DFT results

| compound | system | functional | mean Ba charge state from Bader partitioning, positive for electron loss [e] | mean Hf charge state from Bader partitioning, positive for electron loss [e] | mean O charge state from Bader partitioning, positive for electron loss [e] |
|---|---|---|---|---|---|
| polar orthorhombic (Pca21) HfO2 with Ba on 3.12% of the cation sites and compensating vacancies on 1.56% of the O sites | clamped to the polar phase's (111) plane at +1% biaxial strain, in its own lowest orientation, one quasi-random Hf31BaO63 cell | r2SCAN+rVV10 | 1.53 | 2.73 | -1.37 |